DFT results

When tetragonal TcNb$_3$Si$_8$ in I4/mmm is calculated with DFT (r2SCAN), the mass per unit volume is 5.90 g cm⁻³, the cohesive energy per atom is 5.69 eV/atom and the DOS at E$_F$ is 0.232 per eV per atom.

In the lab, BePo (F-43m) shows a density of 7.3 g/cm³ (sphalerite). When zincblende BePo is calculated with r2SCAN+rVV10, the mass per unit volume is 7.24 g cm⁻³, the energy relative to competing phases is -105 meV per atom and the cohesive energy per atom is 3.28 eV/atom.